When the gas-phase silylation reaction AlH(CH$_3$)$_2$ + SiHCl$_3$ → AlH(SiCl$_3$)(CH$_3$) + CH$_4$ is calculated with ωB97X-D3(BJ), the singlet TS entropy relative to isolated reactants (T = 298 K, p = 1 bar) is -161.2 J/(mol K) and the zero-point energy correction to the activation enthalpy from separated reactants (singlet pathway) is 1.1 kJ/mol.
When SiHCl$_3$ + CH$_3$CH(CH$_3$)OH → SiHCl$_2$OCH(CH$_3$)$_2$ + HCl (gas-phase protonolysis) is calculated with ωB97X-D3(BJ), the singlet TS entropy relative to isolated reactants (T = 298 K, p = 1 bar) is -180.8 J/(mol K) and the zero-point energy correction to the activation enthalpy from separated reactants (singlet pathway) is -0.9 kJ/mol.
We ran ωB97X-D3(BJ) on the gas-phase protolysis MoH2Cp2 + HCl → MoH2CpCl + CpH and found that its singlet TS entropy relative to isolated reactants (T = 298 K, p = 1 bar) is -140.2 J/(mol K) and its zero-point energy correction to the activation enthalpy from separated reactants (singlet pathway) is 13.8 kJ/mol.
When the gas-phase abstraction Ru(cymene)(chd) + H → Ru(cyclo[C(CH(CH3)2)CHCHC(CH2)CHCH])(chd) + H2 (chd: 1,3-cyclohexadiene, cymene: p-cymene) is calculated with ωB97X-D3(BJ), the ΔS‡ (298 K, 1 bar, doublet path, vs. separated reactants) is -96.5 J/(mol K) and the ZPE contribution to ΔH‡ relative to the separated reactants on the doublet surface is -6.8 kJ/mol.
When the homogeneous gas reaction in which RhCl(PF3) oxidatively adds CH3CH2I to afford Rh(C2H5)ClI(PF3) is calculated with ωB97X-D3(BJ), the singlet TS entropy relative to isolated reactants (T = 298 K, p = 1 bar) is -191.5 J/(mol K) and the zero-point energy correction to the activation enthalpy from separated reactants (singlet pathway) is 0.9 kJ/mol.
When the oxidative addition IrH(CO)$_3$(g) + HCl(g) → IrH$_2$Cl(CO)$_3$(g) is calculated with ωB97X-D3(BJ), the singlet TS entropy relative to isolated reactants (T = 298 K, p = 1 bar) is -140.7 J/(mol K) and the zero-point energy correction to the activation enthalpy from separated reactants (singlet pathway) is 1.6 kJ/mol.
When WCl$_6$ + N$_2$H$_4$ → W(NH$_2$NH)Cl$_5$ + HCl (gas-phase protonolysis) is calculated with ωB97X-D3(BJ), the singlet TS entropy relative to isolated reactants (T = 298 K, p = 1 bar) is -153.1 J/(mol K) and the zero-point energy correction to the activation enthalpy from separated reactants (singlet pathway) is -4.2 kJ/mol.
When the gas-phase reaction Ru(EtCp)2 + Si(OH)(NH2)3 → Ru(OSi(NH2)3)(EtCp) + EtCpH (second reactant: a molecular model of a silanol on nitride; surface modeled: silicon nitride; EtCpH: 1-ethylcyclopentadiene) is calculated with ωB97X-D3(BJ) (remark: another of the model's groups binds in the highest saddle, which may lie too low), the singlet TS entropy relative to isolated reactants (T = 298 K, p = 1 bar) is -200.6 J/(mol K) and the zero-point energy correction to the activation enthalpy from separated reactants (singlet pathway) is -9.0 kJ/mol.
When the gas-phase reaction Hf(CH3)2Cp2 + Si(NH2)4 → Hf(CH3)(NH2)Cp2 + Si(CH3)(NH2)3 (second reactant: a molecular model of an amino group; surface modeled: silicon nitride) is calculated with ωB97X-D3(BJ) (remark: another of the model's groups binds in the highest saddle, which may lie too low), the singlet TS entropy relative to isolated reactants (T = 298 K, p = 1 bar) is -216.6 J/(mol K) and the zero-point energy correction to the activation enthalpy from separated reactants (singlet pathway) is 18.5 kJ/mol.
When the gas-phase reaction Ru(C2H5)Cp(CO)2 + Si(OH)(CH3)(OSiH3)2 → Ru(OSi(CH3)(OSiH3)2)Cp(CO)2 + C2H6 (second reactant: a molecular model of a silanol beside a methyl; surface modeled: a low-k organosilicate) is calculated with ωB97X-D3(BJ), the singlet TS entropy relative to isolated reactants (T = 298 K, p = 1 bar) is -206.0 J/(mol K) and the zero-point energy correction to the activation enthalpy from separated reactants (singlet pathway) is -10.3 kJ/mol.
When the gas-phase reaction HfCl4 + cyclo[NHSiH2NHSiH2] → Hf(NHSiH2NHSiH2Cl)Cl3 (second reactant: a molecular model of a silazane ring of two Si; surface modeled: silicon nitride) is calculated with ωB97X-D3(BJ) (remark: a structure keeps a stray imaginary mode), the singlet TS entropy relative to isolated reactants (T = 298 K, p = 1 bar) is -172.3 J/(mol K) and the zero-point energy correction to the activation enthalpy from separated reactants (singlet pathway) is 7.7 kJ/mol.
We ran ωB97X-D3(BJ) on SiF$_4$ + CH$_3$OH → SiF$_3$OCH$_3$ + HF (gas-phase protonolysis) and found that its singlet TS entropy relative to isolated reactants (T = 298 K, p = 1 bar) is -147.2 J/(mol K) and its zero-point energy correction to the activation enthalpy from separated reactants (singlet pathway) is -3.0 kJ/mol.
We ran ωB97X-D3(BJ) on the gas-phase ligand exchange SiH3N(CH3)2 + Al(CH3)2Cl → SiH2ClN(CH3)2 + AlH(CH3)2 and found that its singlet TS entropy relative to isolated reactants (T = 298 K, p = 1 bar) is -197.2 J/(mol K) and its zero-point energy correction to the activation enthalpy from separated reactants (singlet pathway) is 7.7 kJ/mol.
We ran ωB97X-D3(BJ) on the gas-phase protolysis Rh(CH2CHCH2)3 + HN(CH3)2 → Rh(CH2CHCH2)2(N(CH3)2) + CH3CHCH2 and found that its singlet TS entropy relative to isolated reactants (T = 298 K, p = 1 bar) is -191.2 J/(mol K) and its zero-point energy correction to the activation enthalpy from separated reactants (singlet pathway) is -7.4 kJ/mol.
When the gas-phase reaction of MoCl$_5$ with CH$_3$CH(CH$_3$)OH to form Mo(CH$_3$CH(CH$_3$)O)Cl$_4$ by proton transfer and HCl elimination is calculated with ωB97X-D3(BJ), the ΔS‡ (298 K, 1 bar, doublet path, vs. separated reactants) is -186.5 J/(mol K) and the ZPE contribution to ΔH‡ relative to the separated reactants on the doublet surface is -10.4 kJ/mol.
We ran ωB97X-D3(BJ) on the bimolecular gas-phase abstraction step H + SiH$_3$Cl → SiH$_3$ + HCl and found that its ΔS‡ (298 K, 1 bar, doublet path, vs. separated reactants) is -88.6 J/(mol K) and its ZPE contribution to ΔH‡ relative to the separated reactants on the doublet surface is 1.1 kJ/mol.